Computed values

clean Cu(111) compared with amorphous Al2O3 with an OH density of 7.2 nm⁻², initial uptake of tetrakis(ethylmethylamido)hafnium with no inhibitor, precursor at 10 Pa by transition-state theory on rev-vdW-DF2//r²SCAN+rVV10 (no better than guessing on published processes) (remark: this method missed its lab check on sticking probabilities; first steps on ideal surfaces, not a film's selectivity; one patch of a glass that a learned potential made; the slab has a lower form; this approach missed its lab check on selectivity; uptake on Al2O3 may be too high; uptake on Cu(111) may be too high) => log10[uptake rate on Cu(111) / uptake rate on Al2O3] at 150 °C 0.0, log10[uptake rate on Cu(111) / uptake rate on Al2O3] at 250 °C -0.4, log10[uptake rate on Cu(111) / uptake rate on Al2O3] at 350 °C -1.5